Computed values

HSE06 predicts that La3ZnIn2 in #123 (biaxially strained by +2.25% in the (001) plane) has a mean density of states in a window of roughly ±0.2 eV centred on E_F of 0.628 states/eV per atom, an energy difference ΔE with respect to the unstrained lattice of 6.149 meV/atom and a direction-averaged in-plane stress σ_ip (positive for tension) of 1.361 GPa.